compound & symmetry & system & theory & ΔE relative to the P3m1 ordered structure (20% unlike pairs) [meV atom⁻¹] \\
\hline
Cd$_{2}$HgZnS$_{4}$ & P3m1, No. 156 & P3m1 order with 40% unlike pairs & DFT (PBEsol) & 1.509 \\
SnSSe & P3m1, No. 156 & P3m1 order with 40% unlike pairs & PET-OMat-S+D3(BJ) (machine-learned potential) & 2.754 \\